Simulation summary

GGA-PBEsol run on strontium copper chromium oxide Sr₂CuCrO₄ [P4/mmm] (remark: not the ground state) finished: density of states within about 0.2 eV of the Fermi level = 0.357 states/eV per atom, spin polarisation near the Fermi level = 66.11 %, largest spin moment on one atom = 3.112 μB
GGA-PBEsol run on Ti-Ag-Pt compound TiAgPt₂ [P4/mmm] finished: density of states within about 0.2 eV of the Fermi level = 1.055 states/eV per atom, mean Fermi velocity = 2.191 10⁵ m/s, spin polarisation near the Fermi level = 46.21 %, largest spin moment on one atom = 0.487 μB, Drude plasma energy (mean over directions) = 3.647 eV, Drude plasma energy (in the basal plane) = 3.241 eV
DFT-LDA run on niobium tantalum phosphide NbTa₃P₄ [Pm], +2.4% [100] uniaxial strain, lateral dimensions fixed finished: density of states within about 0.2 eV of the Fermi level = 0.431 states/eV per atom
GGA-PBE run on PtPdGeSi [Pm] finished: density of states within about 0.2 eV of the Fermi level = 0.263 states/eV per atom
PW91 run on rock-salt ScSb [Fm-3m] finished: density of states within about 0.2 eV of the Fermi level = 0.180 states/eV per atom, mean Fermi velocity = 6.490 10⁵ m/s
GGA-PBE run on hafnium germanide HfGe₂ [Fddd] finished: density of states within about 0.2 eV of the Fermi level = 0.341 states/eV per atom
r2SCAN meta-GGA run on Hf5Si4N [R-3m] finished: density of states within about 0.2 eV of the Fermi level = 0.405 states/eV per atom
GGA-PBE run on NiAs-type SnCu [P63/mmc], -4.5% uniaxial strain along [0001], other dimensions held finished: density of states within about 0.2 eV of the Fermi level = 0.303 states/eV per atom, mean Fermi velocity = 11.86 10⁵ m/s
GFN1-xTB (tight binding) run on molybdenum cobalt sulfide Mo₂CoS₄ [C2/m] finished: density of states within about 0.2 eV of the Fermi level = 0.753 states/eV per atom
GGA-PBE run on MgTiOs2C4 [P4mm] finished: density of states within about 0.2 eV of the Fermi level = 0.477 states/eV per atom
RPBE run on GaCuAsCl, 2D slab finished: density of states within about 0.2 eV of the Fermi level = 0.513 states/eV per atom
GGA-PBE run on tetragonal SrSi₂, biaxially strained by -0.75% in the (001) plane finished: density of states within about 0.2 eV of the Fermi level = 0.288 states/eV per atom, energy relative to the unstrained cell = 0.859 meV/atom, mean in-plane stress, positive in tension = -0.798 GPa